Calculated properties

## AsFe8 (#139)
r²SCAN + spin-orbit coupling results
magnetic anisotropy constant: -1.01 MJ/m³
magnetic anisotropy energy: -0.086 meV per magnetic atom

## VMo3Cr4 (Pmmm)
r²SCAN + spin-orbit coupling results
magnetic anisotropy constant: 0.047 MJ/m³
magnetic anisotropy energy: 0.0062 meV per magnetic atom

## VRhGe (P4/nmm)
r²SCAN + spin-orbit coupling results
magnetic anisotropy constant: -0.36 MJ/m³
magnetic anisotropy energy: -0.097 meV per magnetic atom

## Fe4TaZr3 (#123)
r²SCAN + spin-orbit coupling results
magnetic anisotropy constant: 1.08 MJ/m³

## GdY(PO4)2 (I-4m2)
r²SCAN + spin-orbit coupling results
magnetic anisotropy constant: 0.045 MJ/m³
magnetic anisotropy energy: 0.041 meV per magnetic atom

## GeKSe3V (#11)
r²SCAN + spin-orbit coupling results
magnetic anisotropy constant: 0.036 MJ/m³
magnetic anisotropy energy: 0.034 meV per magnetic atom

## AlCoCuSc (#216)
r²SCAN + spin-orbit coupling results
magnetic anisotropy constant: -0.084 MJ/m³
magnetic anisotropy energy: -0.030 meV per magnetic atom

## GaMgO4V (#91)
r²SCAN + spin-orbit coupling results
magnetic anisotropy constant: -0.24 MJ/m³
magnetic anisotropy energy: -0.11 meV per magnetic atom

## AuCoSc2 (#123)
r²SCAN + spin-orbit coupling results
magnetic anisotropy constant: -1.74 MJ/m³
magnetic anisotropy energy: -0.76 meV per magnetic atom

## CoRhY2Zn (#44)
r²SCAN + spin-orbit coupling results
magnetic anisotropy constant: 0.099 MJ/m³
magnetic anisotropy energy: 0.059 meV per magnetic atom

## Sc2Mg2Ti (I4/mmm)
r²SCAN + spin-orbit coupling results
magnetic anisotropy constant: 0.013 MJ/m³
magnetic anisotropy energy: 0.0092 meV per magnetic atom

## Co2Fe8Rh (#12)
r²SCAN + spin-orbit coupling results
magnetic anisotropy constant: 0.019 MJ/m³
magnetic anisotropy energy: 0.0015 meV per magnetic atom

## Fe7V6 (#166)
r²SCAN + spin-orbit coupling results
magnetic anisotropy constant: 0.74 MJ/m³
magnetic anisotropy energy: 0.068 meV per magnetic atom
magnetic anisotropy field: 3.2 T
magnetic hardness parameter: 1.67
bound on the energy product: 67 kJ/m³

## GaNi2Pd (#123)
r²SCAN + spin-orbit coupling results
magnetic anisotropy constant: -0.20 MJ/m³
magnetic anisotropy energy: -0.031 meV per magnetic atom

## Nb2Ni3Si (#194)
r²SCAN + spin-orbit coupling results
magnetic anisotropy constant: -0.15 MJ/m³
magnetic anisotropy energy: -0.014 meV per magnetic atom

## CdMn2O6Sn (#146)
r²SCAN + spin-orbit coupling results
magnetic anisotropy constant: 0.052 MJ/m³
magnetic anisotropy energy: 0.019 meV per magnetic atom